RaPo (space group Fm-3m, No. 225), temperature: 600, carriers: electrons, doping: 19 | DFT-r2SCAN | electron mobility μ<sub>e</sub> at 600 K along the second-highest-mobility axis (AMSET) 15 cm²/Vs | ratio of POP to total scattering rate for electrons in the pristine crystal at T = 600 K 97 % | electron POP scattering rate at 600 K (undoped crystal) 305.9 per ps | AMSET-calculated mobility at 600 K for an electron concentration of 10¹⁹ cm⁻³ 14 cm²/Vs | electron conductivity σ<sub>n</sub> at 600 K (10¹⁹ electrons/cm³, AMSET) 22 S/cm | peak n-type thermoelectric power factor S²σ at 600 K along the most favorable axis, from AMSET 10.8 μW/(cm K²)
HgS (space group Pnma, No. 62), temperature: 600, carriers: electrons, doping: 19 | DFT-r2SCAN | electron mobility μ<sub>e</sub> at 600 K along the second-highest-mobility axis (AMSET) 15 cm²/Vs | ratio of POP to total scattering rate for electrons in the pristine crystal at T = 600 K 95 % | electron POP scattering rate at 600 K (undoped crystal) 303.9 per ps | AMSET-calculated mobility at 600 K for an electron concentration of 10¹⁹ cm⁻³ 11 cm²/Vs | electron conductivity σ<sub>n</sub> at 600 K (10¹⁹ electrons/cm³, AMSET) 18 S/cm | peak n-type thermoelectric power factor S²σ at 600 K along the most favorable axis, from AMSET 20.7 μW/(cm K²)